Within DFT (PBEsol), a neutral Ni-on-Al antisite in NiAl2O4 [Fddd] (28-atom cell) (remark: doubtful) is found to have a density of electronic states g(E) within roughly 0.4 eV on either side of the Fermi level of 0.411 states/eV per atom, an electron spin polarization in an energy window around E<sub>F</sub> of -99.20 %, a net spin magnetisation per cell of 7 μ_B and a maximum local spin moment of 1.485 μ_B. Within DFT (PBEsol), neutral V<sub>Sr</sub> in Sr<sub>2</sub>RuNbO<sub>6</sub> [I4/m] (30-atom cell) is found to have a density of electronic states g(E) within roughly 0.4 eV on either side of the Fermi level of 0.311 states/eV per atom, an electron spin polarization in an energy window around E<sub>F</sub> of -46.12 %, a net spin magnetisation per cell of 4.947 μ_B and a maximum local spin moment of 1.180 μ_B. Within rev-vdW-DF2, TiMo<sub>3</sub>S<sub>8</sub> [P-6m2] is found to have a density of electronic states g(E) within roughly 0.4 eV on either side of the Fermi level of 0.154 states/eV per atom. Within GFN1-xTB (tight binding), Ge<sub>B</sub> (next to 4 N) in B<sub>4</sub>N<sub>3</sub>As [Pmm2] (25% Ge) is found to have a density of electronic states g(E) within roughly 0.4 eV on either side of the Fermi level of 0.139 states/eV per atom. Within PBE+D3(BJ), P<sub>S</sub> (site 2 of 4) in W<sub>3</sub>MoS<sub>4</sub>Te<sub>4</sub> [Pm] (1 in 8) is found to have a density of electronic states g(E) within roughly 0.4 eV on either side of the Fermi level of 0.272 states/eV per atom. Neutral V<sub>S</sub> in Ti<sub>2</sub>ZrSSe<sub>5</sub> [P3m1] (36-atom cell) was studied in r²SCAN+rVV10, where its density of electronic states g(E) within roughly 0.4 eV on either side of the Fermi level equals 0.306 states/eV per atom. S substituting for N (site 3 of 3) in Zr6CN3 [R3] (1 in 9) was studied in DFT (r2SCAN), where its density of electronic states g(E) within roughly 0.4 eV on either side of the Fermi level equals 0.495 states/eV per atom. Cu<sub>2</sub>SiO<sub>4</sub> [I4<sub>1</sub>/amd] was studied in PBE+D3, where its density of electronic states g(E) within roughly 0.4 eV on either side of the Fermi level equals 0.181 states/eV per atom, its electron spin polarization in an energy window around E<sub>F</sub> equals -7.46 % and its maximum local spin moment equals 0.602 μ_B. Ta<sub>4</sub>Co<sub>8</sub>Al<sub>3</sub>Ag [I4/mmm] was studied in DFT (PBE), where its density of electronic states g(E) within roughly 0.4 eV on either side of the Fermi level equals 0.732 states/eV per atom, its electron spin polarization in an energy window around E<sub>F</sub> equals 19.48 %, its maximum local spin moment equals 0.652 μ_B and its mixing enthalpy with respect to P4/mmm TaCo<sub>2</sub>Ag and P4/mmm TaCo<sub>2</sub>Al equals -4.049 meV per atom. Hg<sub>In</sub> in Mo<sub>6</sub>InAs [Pm-3] (1 in 4) was studied in r²SCAN+SOC, where its density of electronic states g(E) within roughly 0.4 eV on either side of the Fermi level equals 0.504 states/eV per atom. SnPtTe4 [P2/m] was studied in rev-vdW-DF2, where its density of electronic states g(E) within roughly 0.4 eV on either side of the Fermi level equals 0.421 states/eV per atom. N<sub>C</sub> (next to 2 Hf and 4 Ta) in HfTa<sub>3</sub>C<sub>4</sub> [R-3m] (under +3% of biaxial strain in the (111) plane, 1 in 16) was studied in DFT (PBE), where its density of electronic states g(E) within roughly 0.4 eV on either side of the Fermi level equals 0.323 states/eV per atom. Rh<sub>3</sub>Pt [Pm-3m] was studied in DFT (PBEsol), where its density of electronic states g(E) within roughly 0.4 eV on either side of the Fermi level equals 1.487 states/eV per atom, its Drude ħω_p (rms average over x, y and z) equals 9.237 eV, its bulk resistivity × MFP, directional mean equals 3.402 10⁻¹⁶ Ω m² and its ΔE<sub>mix</sub> vs. Fm-3m Pt and Fm-3m Rh equals -15.86 meV per atom. Within DFT (PBE), P<sub>S</sub> (site 3 of 3) in HfTi<sub>4</sub>S<sub>3</sub>Se<sub>7</sub> [P3m1] (11.1% P) is found to have a density of electronic states g(E) within roughly 0.4 eV on either side of the Fermi level of 0.281 states/eV per atom. Within DFT (PBE), Sb<sub>Ge</sub> in Sn<sub>2</sub>CGe [P-4m2] (1 in 8) is found to have a density of electronic states g(E) within roughly 0.4 eV on either side of the Fermi level of 0.219 states/eV per atom. S<sub>N</sub> (site 3 of 3) in Ti<sub>3</sub>Nb<sub>2</sub>N<sub>5</sub> [C2/m] (1 in 15) was studied in vdW-DF-cx, where its density of electronic states g(E) within roughly 0.4 eV on either side of the Fermi level equals 0.434 states/eV per atom.